DFT (r2SCAN) predicts that a vacancy–B defect pair (VSi–BSi) in zinc blende Si₀.₅Ge₀.₅ (an ordered alloy, net spin 0 μB at charge +1 and 1 μB at charge 0) (remark: the same atoms are lower as another defect; one charge would lose its carrier to a band; this method missed its lab check) has an E(+/0) - E_VBM of -0.03 eV and an E_CBM - E(+/0) of 0.80 eV.
DFT (r2SCAN) predicts that beryllium oxide (BeO) in P6₃mc, hexagonal (wurtzite structure, in tension along [2-1-10], other stresses relaxed) (remark: past the first instability in r2SCAN; on a coarse k-mesh that may miss the band edges) has a band gap at the r2SCAN maximum stress of 6.55 eV.
DFT-PBEsol predicts that Mn migration in bulk Rh (remark: the same calculation in r2SCAN missed its lab check) has a Mn–V pair migration energy (Rh sites) of 1.88 eV.
r2SCAN on HSE06 geometries predicts that a Si–Mg defect pair (SiC–MgSi) in 4H-CSi (4H polytype, charge +3, spin 1/2, on the quasi-cubic site of C and the quasi-cubic site of Si, about Cs symmetry, nucleus: C with 4 Si at 1.91 to 1.93 Å and 1 Mg at 2.52 Å, 1.91 Å from the atom with the most spin, mean of 2 alike) (remark: in a test radical the isotropic part was over 25% off the all-electron value) has an isotropic ¹³C hyperfine coupling constant of 21.0 MHz and a dipolar ¹³C hyperfine coupling constant T (A∥ = a_iso + 2T) of 3.45 MHz.
optB88-vdW on rev-vdW-DF2 geometries predicts that an ordered monolayer of the phosphonic acid C6H6F9O3P (R-PO(OH)2 → RPO3H* + H*, R = 1H,1H,2H,2H-perfluorohexyl, H* on a surface anion) on anatase-type TiO₂ with a clean exposed (101) plane (remark: this kind of calculation missed its lab check) has a most favourable monolayer density in terms of energy per molecule (of 2.07, 2.58 and 3.45) of 2.58 molecules/nm².
r2SCAN molecular dynamics gives the Te PKA in Sb₂Te₃ (tetradymite structure, bonded to 3 Sb, 140-atom cell at 0 K, at r2SCAN+rVV10's lattice, kicked about 3° off the line of one of its bonds, towards that neighbour, 3° from pointing at a bonded neighbour, 53° from the c axis, on a line that passes 0.2 Å from the Sb atom 3.0 Å ahead) a maximum kinetic energy of any atom other than the PKA at a recoil energy of 32.6 eV of 25.2 eV and a maximum kinetic energy of any atom other than the PKA at a recoil energy of 35.7 eV of 27.9 eV.
DFT (r2SCAN) gives Au diffusion via vacancies in zirconium boride (ZrB₂) in P6/mmm, hexagonal (on Zr's site, paired with a vacancy of Zr) a net atomic charge of Au from Bader analysis, lowest-energy state of -0.25 e, a local magnetic moment on Au in the most stable configuration of 0 Bohr magnetons, a ground-state relaxation volume of -0.4 Å^3, a shortest Au-B distance in the lowest-energy state of 2.21 Å and a shortest Au-Zr distance in the lowest-energy state of 2.82 Å.
rev-vdW-DF2//r2SCAN+rVV10 gives the etch step (*CH2)Si(CH3)3 + HCl(g) → *CH3 + SiCl(CH3)3(g) (HCl breaking the last Si-C back bond) on hydroxylated α-cristobalite SiO₂(101) (4.9 OH/nm², single silanols) (1.63 nm² cell) (remark: r2SCAN+rVV10 missed its lab check on barriers) an energy barrier from the adsorbed reactants to the transition state of 0.89 eV, an energy of the transition state with respect to the infinitely separated reactants of 0.59 eV, an Ea,rev (from adsorbed products) of 2.02 eV and a maximum energy increase from any state to any later state along the reaction path, counting desorption of 0.89 eV.
HSE06 on r2SCAN geometries predicts that a Zn atom (bonded to 4 O at 1.87 to 2.01 Å) in amorphous In-Ga-Zn-O (In:Ga:Zn = 2:1:3) (defect-free, quenched sample 7) (remark: such values missed their lab check; a learned potential made the glass; the sign means little, as η is near 1) has a C_Q (e²qQ/h) of ⁶⁷Zn of 15.4 MHz.
DFT (r2SCAN) predicts that Hg on Sn's site in rutile SnO2 in P42/mnm (net spin 1 μB at charge +1 and 2 μB at charge 0) (remark: one charge would lose its carrier to a band; this method missed its lab check) has an E(+/0) - E_VBM of -0.01 eV and an E_CBM - E(+/0) of 1.79 eV.
binary-encounter-Bethe (BEB) theory on G0W0 levels//ωB97X-D3(BJ) gives gaseous ScI (name: scandium monoiodide) (remark: not checked against measurements; a ground state's spin is unsure) a total cross section for ionization by electron impact at 50 eV of 11.4 Å², a total cross section for ionization by electron impact at 70 eV of 11.0 Å², a total cross section for ionization by electron impact at 100 eV of 9.97 Å², a total cross section for ionization by electron impact at 200 eV of 7.25 Å², a total cross section for ionization by electron impact at 500 eV of 4.02 Å² and a total cross section for ionization by electron impact at 1000 eV of 2.38 Å².
binary-encounter-Bethe (BEB) theory on G0W0 levels//ωB97X-D3(BJ) predicts that gaseous SiH2(NEt2)2 (name: bis(diethylamino)silane (BDEAS)) (remark: not checked against measurements) has an incident electron energy at maximum ionization cross section of 72 eV.
RPBE predicts that Bi impurity at the fcc-Cu Σ13(431)[1̄11] STGB (one solute atom per 0.98 nm²) (remark: only its sign in r2SCAN was checked against measurements) has a free-surface minus interface segregation energy per solute atom (Rice-Wang, negative = embrittling), with the solute at its as-cleaved surface site of -0.82 eV.
DD-PBE0 on HSE06 geometries gives Si on Hf's site next to Si on Hf's site in HfO2 in Pca21 (charge -1, spin 1/2, about C1 symmetry, nucleus: Si with 3 O at 1.65 to 1.69 Å, part of the defect and with the most spin) (remark: this charge is never the stable one; the electron may be partly the host's own) an atomic spin population (Voronoi partitioning) of 0.610 electrons.
hybrid DFT (HSE06) predicts that a Gd atom occupying a Hf lattice site (GdHf) in ordered Hf₀.₅Zr₀.₅O₂ in P2₁, monoclinic (an ordered alloy) has a closest gadolinium–oxygen distance, charge state +1 of 2.17 Å, an off-center displacement of Gd (charge state +1) of 0.11 Å, a closest gadolinium–oxygen distance, charge state -1 of 2.18 Å and an off-center displacement of Gd (charge state -1) of 0.07 Å.
ωB97M-V/SMD//B3LYP-D4 gives the aqueous cleavage of the Si-O bond of Si(C(CH3)3)(CH3)2-OSiH3 (a cluster model of a silylated oxide or low-k film) by acid hydrolysis with H3O⁺ (3 further explicit waters, etchant at 1 mol/L, direct path with no adduct) (remark: this method missed its lab check; probably too high, as the hydronium must stay beside the bond) a Gibbs free energy of the reactant complex relative to the separated reactants at 25 °C of 35.6 kJ mol⁻¹, a relative free energy of the transition state with respect to the separated reactants, one Si-O bond forms, another Si-O bond breaks and H transfers, 25 °C of 109.0 kJ mol⁻¹ and a free energy of the product complex with respect to the isolated reactants at 25 °C of 50.8 kJ mol⁻¹.
r2SCAN+rVV10 gives La,P-codoped polar orthorhombic HfO₂ (Pca2₁) with 6.25% La and 6.25% P on the cation sites (stress-free, one quasi-random Hf28La2P2O64 cell, uniform polarization reversal through the tetragonal structure) (remark: the polar phase is strongly distorted; the tetragonal structure is no minimum here, so the path may pass by others) an average relative displacement of anions and cations on polarization reversal of 0.401 Å and a path-averaged effective charge of an anion of -1.92 e.
DFT-PBEsol gives the band of the scissor of NH2 bonded to Hf and Si (2 modes per cell) at the reacting site after the step N-H* + N-Hf(NH2)3* → (N)2Hf(NH2)2* + NH3 (earlier: HfCl4 binds at N-H and loses Cl as HCl, then NH3 replaces the grafted group's Cl with NH2, releasing HCl (three times)) on β-Si₃N₄(0001) with 6.0 NH₂/nm² and 6.0 NH/nm² (1.5 nm² cell) (remark: not checked against measurements; the product may have lower forms) an out-of-plane IR intensity per cell of 6.7 km/mol.
HISS gives chlorine interstitial close to the amorphous HfO₂/amorphous InGaZn₄O₇ interface (3.2 Å into the amorphous InGaZn4O7 from interface 2, bonded to 3 Hf + 1 In + 1 Zn at charge +3, bonded to 2 Zn at charge -1) (remark: one site in one model; includes a wider rearrangement of the stack; involves a charge at which the stack's own anions bond to each other; not converged with the cell's size; its depth differs with its charge; the same calculation in HSE06 missed its lab check) an effective electron correlation energy, U_eff, of the defect in charge state +2 of 0.38 eV and an effective electron correlation energy, U_eff, of the defect in charge state +1 of 0.72 eV.
rev-vdW-DF2 predicts that the splitting of adsorbed MoF₆ into adsorbed MoF₅ and one F adatom on the Si-terminated (112) face of tetragonal MoSi₂ precovered with fluorine at an areal density of 14.5 atoms/nm² (1.24 nm² cell) (remark: this method missed its lab check on clean surfaces' barriers; the layer has a lower arrangement that the search missed; the surface itself rearranges; counts from the reactant's rearranged layer; the top may be too high, as its layer is in a higher form than the reactant's; may include a further rebuilding of the surface; any barrier to entering the layer is left out; no saddle was found on the path) has an Ea,app along the proposed path (gas-phase reactant as reference) of -0.32 eV.
optB88-vdW//rev-vdW-DF2 predicts that cleavage of MoO₂Cl₂* into MoO₂Cl* + Cl* on a Mo₃Si(110) slab terminated by Si and pre-covered by 3.7 N(CH₃)₂ per nm² (1.35 nm² cell) (remark: the same calculation in rev-vdW-DF2 missed its lab check on clean surfaces' barriers; the layer rearranges into a higher form than its reference, and a lower one may exist; the search may have missed a lower arrangement of the layer) has an intrinsic activation energy of the surface step, from the adsorbed reactant of 0.63 eV, a transition-state energy relative to the gas-phase reactant of -1.90 eV and a coverage-induced shift of the transition-state energy from its clean-surface value, both relative to the gas phase of 0.73 eV.
ωB97M-V//r2SCAN+rVV10 predicts that the reaction O-H* + ZnEt2 → O-ZnEt* + C2H6 (first ligand exchange) on hydroxylated monoclinic ZrO₂(1̄11) with 2.3 terminal OH, 2.3 bridging OH and 2.3 H₂O per nm² (1.33 nm² cell) (remark: not checked against measurements; other bonds change too) has a reaction energy ΔE, separated reactants → separated products of -1.40 eV, a reaction energy ΔE, separated reactants → adsorbed products (before desorption) of -1.73 eV and an energy of desorption of the gaseous product of 0.33 eV.
ωB97M-V/SMD//B3LYP-D4 gives acid hydrolysis of the Si–O bond in the SiO₂ cluster model SiF₃-OSi(OH)₃ by aqueous H₃O⁺ (no further explicit waters, etchant at 1 mol/L, associative path) (remark: this method missed its lab check; with so few waters the separated reactants lie too high, so the etchant seems too reactive) a Gibbs free energy of the reactant complex relative to the separated reactants at 25 °C of 7.0 kJ mol⁻¹, a free energy of TS1 (Si–O formation with H transfer) relative to the isolated reactants at 25 °C of 109.7 kJ mol⁻¹, a Gibbs free energy of the intermediate (adduct) relative to the separated reactants at 25 °C of 69.0 kJ mol⁻¹, a Gibbs free energy of TS2 (Si–O bond cleavage with H transfer) relative to the separated reactants at 25 °C of 77.3 kJ mol⁻¹ and a free energy of the product complex with respect to the isolated reactants at 25 °C of 53.2 kJ mol⁻¹.
PBE0-D3(BJ)//ωB97X-D3(BJ) predicts that gaseous FeH2 (name: iron dihydride) has an adiabatic electron affinity Eea of 0.95 eV.